DFT-PBEsol run on monoclinic Nb7V (P2/m), uniaxial strain ε = +1.6% along [010] finished: longest Nb bond length in the first coordination shell = 3.306 Å, mean lateral strain ε_lat = -0.713 %
DFT-r2SCAN run on orthorhombic Ta3NbRu4 (Pmmm), at a pressure of 6 GPa finished: longest Nb bond length in the first coordination shell = 3.372 Å, volumetric strain = -2.225 %
DFT-PBEsol run on monoclinic NbVO5 (Cm), -1.6% isotropic strain within the (001) plane finished: longest Nb bond length in the first coordination shell = 2.278 Å, (001) out-of-plane strain = 1.724 %
DFT-PBEsol run on orthorhombic Nb3CrN4 (Imm2), at a pressure of 6 GPa finished: longest Nb bond length in the first coordination shell = 2.233 Å, volumetric strain = -1.704 %
DFT-r2SCAN run on orthorhombic YNbO4 (Cmmm) finished: longest Nb bond length in the first coordination shell = 2.053 Å
DFT-r2SCAN run on orthorhombic TaNbO4 (Cmmm), at a pressure of 5 GPa finished: longest Nb bond length in the first coordination shell = 2.076 Å, volumetric strain = -1.812 %
DFT-PBE run on monoclinic ZrNbRu2Si2 (Pm), uniaxial strain ε = +2% along [100] finished: longest Nb bond length in the first coordination shell = 3.526 Å, mean lateral strain ε_lat = -0.686 %
DFT-PBE run on NbMoV2O8 (Pmmm), -1.6% biaxial strain in the (001) plane finished: longest Nb bond length in the first coordination shell = 1.980 Å, (001) out-of-plane strain = 0.679 %
DFT-PBEsol run on monoclinic Ta3NbO10 (Cm), -0.75% isotropic strain within the (100) plane finished: longest Nb bond length in the first coordination shell = 2.247 Å, (100) out-of-plane strain = 0.913 %
DFT-PBEsol run on TaNb7N8 (Fmm2), -3% uniaxial strain along [001] finished: longest Nb bond length in the first coordination shell = 2.219 Å, mean lateral strain ε_lat = 0.717 %
DFT-r2SCAN run on monoclinic Ta2Nb4CN2 (C2), uniaxial strain ε = -0.5% along [001] finished: longest Nb bond length in the first coordination shell = 2.177 Å, mean lateral strain ε_lat = 0.140 %
DFT-PBE run on orthorhombic Ta3NbWMo3 (Cmm2), +1% isotropic strain within the (001) plane finished: longest Nb bond length in the first coordination shell = 2.853 Å, (001) out-of-plane strain = -0.994 %
PBE+D3(BJ) run on orthorhombic NbW3Se8 (Pmm2), uniaxial strain ε = +2.4% along [100] finished: longest Nb bond length in the first coordination shell = 2.580 Å, mean lateral strain ε_lat = -0.419 %
DFT-r2SCAN run on orthorhombic NbTiMoN3 (Amm2), -0.8% isotropic strain within the (001) plane finished: longest Nb bond length in the first coordination shell = 2.186 Å, (001) out-of-plane strain = 0.403 %
DFT-r2SCAN run on orthorhombic Nb3WO8 (Cmmm), -1% isotropic strain within the (010) plane finished: longest Nb bond length in the first coordination shell = 2.080 Å, (010) out-of-plane strain = 0.359 %
DFT-PBE run on monoclinic Nb5O12 (C2), +0.8% isotropic strain within the (100) plane finished: longest Nb bond length in the first coordination shell = 2.207 Å, (100) out-of-plane strain = -0.717 %
DFT (LDA) run on orthorhombic HfTaNb2N4 (Pmm2) finished: longest Nb bond length in the first coordination shell = 2.210 Å
DFT-PBEsol run on ZrNbP (Pnma) finished: longest Nb bond length in the first coordination shell = 2.769 Å
DFT-PBEsol run on NbW2Mo2 (Fmmm), -1% biaxial strain in the (100) plane finished: longest Nb bond length in the first coordination shell = 3.185 Å, (100) out-of-plane strain = 0.763 %
DFT-PBEsol run on orthorhombic NbPF (Cmmm), uniaxial strain ε = -1.2% along [010] finished: longest Nb bond length in the first coordination shell = 2.163 Å, mean lateral strain ε_lat = 0.283 %
DFT-PBEsol run on orthorhombic K2SbNbO6 (Pmm2), -3% isotropic strain within the (100) plane finished: longest Nb bond length in the first coordination shell = 2.013 Å, (100) out-of-plane strain = 1.201 %
DFT-r2SCAN run on orthorhombic Hf2NbTi5Si8 (Pmm2), -2.4% isotropic strain within the (010) plane finished: longest Nb bond length in the first coordination shell = 2.868 Å, (010) out-of-plane strain = 2.530 %
DFT-PBEsol run on orthorhombic K2TaNbO6 (Amm2), +0.75% isotropic strain within the (001) plane finished: longest Nb bond length in the first coordination shell = 2.067 Å, (001) out-of-plane strain = -0.592 %
DFT (LDA) run on orthorhombic TaNbP2 (Imm2) finished: longest Nb bond length in the first coordination shell = 2.512 Å